{"compound": "WSi2(001)/rhombohedral GeTe(11-20) interface", "method": "r²SCAN+rVV10 with HSE06 band edges", "remark": "this method failed a lab check: a barrier's change between two metals on one substrate", "n-SBH [eV]": 0.59}